AgAuGa2Se4 (I-4, tetragonal), Na on the Ag site (Na_Ag), 1 in 5 / PBEsol / substitutional energy: -1.45 eV
CsRbTl2I4 (P2/m, monoclinic), Pb on the Tl site (Pb_Tl) (site 1 of 2), 1 in 8 / HSE06 / substitutional energy: 1.62 eV
Y2PtPd3In2 (P3m1, trigonal), Pb on the In site (Pb_In) (next to 6 Pd), 1 in 8 / r2SCAN / substitutional energy: 0.54 eV
Sr3IrN3 (P63/m, hexagonal), C on the N site (C_N), 1 in 12 / PBEsol / substitutional energy: 1.66 eV
ZrNi5As (P4/mmm, tetragonal), Sn on the As site (Sn_As), 1 in 4 / MS0 (remark: doubtful: it includes the strain energy of another functional's geometry) / substitutional energy: 1.11 eV
MgYPd2 (P4/mmm), Ag substituting for Mg, 1 in 8 / mBEEF (remark: doubtful: it includes the strain energy of another functional's geometry) / substitutional energy: 0.97 eV
FeSn2 (Fmmm, orthorhombic), Pb on the Fe site (Pb_Fe), 1 in 12 / PBEsol (remark: doubtful) / substitutional energy: 2.56 eV
Cs4HClBr2 (P2/m, monoclinic), I on the Cl site (I_Cl), 1 in 4 / LDA (remark: doubtful: it includes the strain energy of another functional's geometry) / substitutional energy: 0.92 eV
InAl4P3Sb2 (R3m), Sn substituting for In, 1 in 4 / r2SCAN / substitutional energy: 1.50 eV
Ir2CoGa4 (R-3m, rhombohedral), Rh on the Ir site (Rh_Ir), 1 in 8 / HSE06 (remark: doubtful: it includes the strain energy of another functional's geometry) / substitutional energy: -0.44 eV
Ni2Ge (P63/mmc), As substituting for Ge, 1 in 12 / r2SCAN / substitutional energy: 0.31 eV
LaPtGeSi (P21/m, monoclinic), As on the Ge site (As_Ge), 1 in 8 / PBEsol / substitutional energy: -0.35 eV
Ca3Ag2Zn2P4 (P-3m1, trigonal), Y on the Ca site (Y_Ca) (next to 3 Ag, 6 P and 3 Zn), 1 in 9 / vdW-DF-cx (remark: doubtful: it includes the strain energy of another functional's geometry) / substitutional energy: 0.21 eV
MgCo2P2 (I4/mmm), Sr substituting for Mg, 1 in 5 / PBEsol / substitutional energy: -0.18 eV
Mg3Zn4S2Se5 (R3m, rhombohedral), As on the S site (As_S) (next to 4 Zn), 1 in 6 / HSE06 / substitutional energy: 2.46 eV
Sr4MgZn3 (Pmm2, orthorhombic), Y on the Sr site (Y_Sr) (next to 2 Mg and 5 Zn), 1 in 16 / MACE-MPA-0 (machine-learned potential) / substitutional energy: 0.12 eV
HfTi5N5 (C2/m, monoclinic), Nb on the Hf site (Nb_Hf), 1 in 4 / vdW-DF-C09 (remark: doubtful: it includes the strain energy of another functional's geometry) / substitutional energy: 1.23 eV
CaTi2O4-type MgAl2O4, Nb on the Mg site (Nb_Mg), 1 in 10 / SCAN+rVV10 (remark: doubtful: it includes the strain energy of another functional's geometry) / substitutional energy: 6.16 eV
CaZnAsCl, Se on the Cl site (Se_Cl) in a sheet, 1 in 8 / HSE06 (remark: doubtful: it includes the strain energy of another functional's geometry) / substitutional energy: 2.55 eV
SnSi6C4Ge3 (P1, triclinic), In on the Si site (In_Si) (site 1 of 6), 1 in 18 / PBEsol / substitutional energy: -0.85 eV
ZrNbW4 (F-43m, cubic), Hf on the W site (Hf_W), 1 in 16 / HSE06 / substitutional energy: 0.49 eV
Ti2GaN (P63/mmc, hexagonal), Sn on the Ti site (Sn_Ti), 1 in 16 / LDA (remark: doubtful: it includes the strain energy of another functional's geometry) / substitutional energy: 4.74 eV
A15 V3Sn, Sb on the Sn site (Sb_Sn), 1 in 8 / r2SCAN / substitutional energy: -0.73 eV
La4Ge2As (I-42d, tetragonal), Si on the Ge site (Si_Ge), 1 in 8 / PET-OMat-S (machine-learned potential) / substitutional energy: 0.40 eV